Calculated properties

Compound	Space group	System	Method	Isotropic HFCC for ¹³C [MHz]	Anisotropic ¹³C HFC A_aniso (A∥ = A_iso + 2A_aniso) [MHz]	Voronoi atomic spin population ρ [electrons]
4H-SiC	-	(C(Si)–Mg(Si)) defect complex, 4H polytype, charge -1, spin 1/2, on the quasi-cubic site of Si and the quasi-cubic site of Si, about C1 symmetry, nucleus: C with 4 C at 1.57 to 1.67 Å, part of the defect, 1.57 Å from the atom with the most spin	DD-PBE0 on HSE06 geometries	-18.7	1.48	0.000
C	Fd-3m	Al on C's site next to interstitial C, charge 0, spin 1/2, about C1 symmetry, nucleus: C with 4 C at 1.48 to 1.60 Å, 2.16 Å from the atom with the most spin	DD-PBE0 on HSE06 geometries	56.2	5.73	0.043